binary-encounter-Bethe (BEB) theory on Hartree-Fock orbitals with an ωB97M-V threshold run on gaseous Sr(OH), name: hydroxostrontium (remark: not checked against measurements) finished: peak electron-impact TICS = 7.40 Å², position of the maximum in the electron ionisation cross-section = 39 eV
binary-encounter-Bethe (BEB) theory on Hartree-Fock orbitals with an ωB97M-V threshold run on gaseous AlFBr2, name: dibromofluoroaluminium (remark: not checked against measurements) finished: peak electron-impact TICS = 10.6 Å², position of the maximum in the electron ionisation cross-section = 68 eV
binary-encounter-Bethe (BEB) theory on Hartree-Fock orbitals with an ωB97M-V threshold run on gaseous Hf(CH2tBu)Cl3, name: trichloro(neopentyl)hafnium (remark: not checked against measurements; Hartree-Fock's electronic state may differ from DFT's) finished: peak electron-impact TICS = 25.2 Å², position of the maximum in the electron ionisation cross-section = 74 eV
binary-encounter-Bethe (BEB) theory on Hartree-Fock orbitals with an ωB97M-V threshold run on gaseous WSF4, name: tetrafluorosulfidotungsten (remark: not checked against measurements; Hartree-Fock's electronic state may differ from DFT's) finished: peak electron-impact TICS = 9.95 Å², position of the maximum in the electron ionisation cross-section = 102 eV
binary-encounter-Bethe (BEB) theory on Hartree-Fock orbitals with an ωB97M-V threshold run on gaseous GaCl2(OH), name: dichloro(hydroxo)gallium (remark: not checked against measurements) finished: peak electron-impact TICS = 9.95 Å², position of the maximum in the electron ionisation cross-section = 80 eV
binary-encounter-Bethe (BEB) theory on Hartree-Fock orbitals with an ωB97M-V threshold run on gaseous ZnMe(CF3), name: methyl(trifluoromethyl)zinc (remark: not checked against measurements) finished: peak electron-impact TICS = 9.62 Å², position of the maximum in the electron ionisation cross-section = 104 eV
binary-encounter-Bethe (BEB) theory on Hartree-Fock orbitals with an ωB97M-V threshold run on gaseous Mo(CO)4(PMe3), name: tetracarbonyl(trimethylphosphine)molybdenum (remark: not checked against measurements; Hartree-Fock's electronic state may differ from DFT's) finished: peak electron-impact TICS = 27.9 Å², position of the maximum in the electron ionisation cross-section = 80 eV
binary-encounter-Bethe (BEB) theory on Hartree-Fock orbitals with an ωB97M-V threshold run on gaseous SiOF2, name: difluorooxosilicon finished: peak electron-impact TICS = 5.63 Å²
binary-encounter-Bethe (BEB) theory on Hartree-Fock orbitals with an ωB97M-V threshold run on gaseous Sb(NH2)2, name: diamidoantimony (remark: not checked against measurements) finished: peak electron-impact TICS = 9.83 Å², position of the maximum in the electron ionisation cross-section = 66 eV
binary-encounter-Bethe (BEB) theory on Hartree-Fock orbitals with an ωB97M-V threshold run on gaseous ZrHCl3, name: trichlorohydridozirconium (remark: not checked against measurements; Hartree-Fock's electronic state may differ from DFT's) finished: peak electron-impact TICS = 13.0 Å², position of the maximum in the electron ionisation cross-section = 72 eV
binary-encounter-Bethe (BEB) theory on Hartree-Fock orbitals with an ωB97M-V threshold run on gaseous Ga(NMe3), name: (trimethylamine)gallium (remark: not checked against measurements) finished: peak electron-impact TICS = 14.9 Å², position of the maximum in the electron ionisation cross-section = 66 eV
binary-encounter-Bethe (BEB) theory on Hartree-Fock orbitals with an ωB97M-V threshold run on gaseous BH2(AsH3), name: (arsine)dihydridoboron (remark: not checked against measurements) finished: peak electron-impact TICS = 8.27 Å², position of the maximum in the electron ionisation cross-section = 58 eV
binary-encounter-Bethe (BEB) theory on Hartree-Fock orbitals with an ωB97M-V threshold run on gaseous BCl3(AsH3), name: (arsine)trichloroboron (remark: not checked against measurements) finished: peak electron-impact TICS = 15.8 Å², position of the maximum in the electron ionisation cross-section = 68 eV
binary-encounter-Bethe (BEB) theory on Hartree-Fock orbitals with an ωB97M-V threshold run on gaseous In(SiMe3)Cl2, name: dichloro(trimethylsilyl)indium (remark: not checked against measurements) finished: peak electron-impact TICS = 21.3 Å², position of the maximum in the electron ionisation cross-section = 72 eV
binary-encounter-Bethe (BEB) theory on Hartree-Fock orbitals with an ωB97M-V threshold run on gaseous TiF2Cl2, name: dichlorodifluorotitanium (remark: not checked against measurements; Hartree-Fock's electronic state may differ from DFT's) finished: peak electron-impact TICS = 10.0 Å², position of the maximum in the electron ionisation cross-section = 88 eV
binary-encounter-Bethe (BEB) theory on Hartree-Fock orbitals with an ωB97M-V threshold run on gaseous RuH2(CO)2, name: dicarbonyldihydridoruthenium (remark: not checked against measurements; Hartree-Fock's electronic state may differ from DFT's) finished: peak electron-impact TICS = 11.6 Å², position of the maximum in the electron ionisation cross-section = 84 eV
binary-encounter-Bethe (BEB) theory on Hartree-Fock orbitals with an ωB97M-V threshold run on gaseous OsS2, name: osmium disulfide (remark: not checked against measurements; its ionization threshold is unsure; Hartree-Fock's electronic state may differ from DFT's) finished: peak electron-impact TICS = 12.1 Å², position of the maximum in the electron ionisation cross-section = 64 eV
binary-encounter-Bethe (BEB) theory on Hartree-Fock orbitals with an ωB97M-V threshold run on gaseous ZnHEt, name: ethylhydridozinc (remark: not checked against measurements) finished: peak electron-impact TICS = 9.00 Å², position of the maximum in the electron ionisation cross-section = 75 eV
binary-encounter-Bethe (BEB) theory on Hartree-Fock orbitals with an ωB97M-V threshold run on gaseous SO2F, name: fluorodioxosulfur (remark: not checked against measurements) finished: peak electron-impact TICS = 5.58 Å², position of the maximum in the electron ionisation cross-section = 108 eV
binary-encounter-Bethe (BEB) theory on Hartree-Fock orbitals with an ωB97M-V threshold run on gaseous AlEt3, name: triethylaluminium (remark: not checked against measurements) finished: peak electron-impact TICS = 20.5 Å², position of the maximum in the electron ionisation cross-section = 70 eV
binary-encounter-Bethe (BEB) theory on Hartree-Fock orbitals with an ωB97M-V threshold run on gaseous SiH3(OMe), name: methoxysilane (remark: not checked against measurements) finished: peak electron-impact TICS = 8.19 Å², position of the maximum in the electron ionisation cross-section = 77 eV
binary-encounter-Bethe (BEB) theory on Hartree-Fock orbitals with an ωB97M-V threshold run on gaseous GeH(OMe), name: hydrido(methoxo)germanium (remark: not checked against measurements) finished: peak electron-impact TICS = 8.16 Å², position of the maximum in the electron ionisation cross-section = 70 eV
binary-encounter-Bethe (BEB) theory on Hartree-Fock orbitals with an ωB97M-V threshold run on gaseous PH3, name: phosphine (remark: not checked against measurements) finished: peak electron-impact TICS = 4.86 Å², position of the maximum in the electron ionisation cross-section = 60 eV
binary-encounter-Bethe (BEB) theory on Hartree-Fock orbitals with an ωB97M-V threshold run on gaseous Mg(OH)(OtBu), name: (tert-butoxo)(hydroxo)magnesium (remark: not checked against measurements) finished: peak electron-impact TICS = 16.8 Å², position of the maximum in the electron ionisation cross-section = 78 eV